Calculated properties

Task: estimate the LDA on r2SCAN+rVV10 geometries result for an unsupported 8-cation-layer HfO2 (110) slab cleaved from the monoclinic P21/c phase (bare 2×1 slab) (remark: not checked against measurements).
Answer: surface energy (mean of both faces) 1.72 J/m², energy relative to the bulk monoclinic (P21/c) phase 508.1 meV per cation and magnitude of the difference between its faces' vacuum levels 0.00 eV

Q: What does LDA on r2SCAN+rVV10 geometries give for an unsupported 6-cation-layer ZrO2 (010) slab cleaved from the monoclinic P21/c phase (1 × (2 N replacing 3 O) per surface in a 27 Å² cell) (remark: not checked against measurements)?
A: The surface energy (mean of both faces, relative to the crystal and free NH3 and H2O at 0 K) is 5.14 J/m², the energy relative to the bulk monoclinic (P21/c) phase and free NH3 and H2O at 0 K is 1433.2 meV per cation, the energy change from the bare film (per 3 O replaced by 2 N, taking up NH3 and giving off H2O, negative if favorable) is 5.956 eV and the magnitude of the difference between its faces' vacuum levels is 0.00 eV.

Task: estimate the PBEsol on r2SCAN+rVV10 geometries result for an unsupported 8-cation-layer Hf0.5Zr0.5O2 (011) slab cleaved from the monoclinic P21/c phase (alternate-plane Hf/Zr ordering, ε_biaxial = -3%, bare surfaces) (remark: not checked against measurements).
Answer: surface energy (mean of both faces, relative to the equally strained crystal) 1.53 J/m², energy relative to the bulk monoclinic (P21/c) phase without strain 485.8 meV per cation, energy of the equally strained crystal that it was cut from relative to the bulk monoclinic (P21/c) phase without strain 62.0 meV per cation and magnitude of the difference between its faces' vacuum levels 0.08 eV